DFT results

According to DFT (r2SCAN), Sc4SbTe4 (C2/m) (-2% uniaxial strain along [001]) has a softest optical mode frequency at q = 0 (negative if unstable) of 65.42 cm^-1.

At the DFT (PBEsol) level, BaSr2CaTe4 (P2/m) (-0.5% biaxial strain in the (100) plane) shows a softest optical mode frequency at q = 0 (negative if unstable) of 45.39 cm^-1, a direction-averaged optical dielectric constant of 6.450 and a long-wavelength refractive index n_∞ averaged over polarisation directions of 2.540.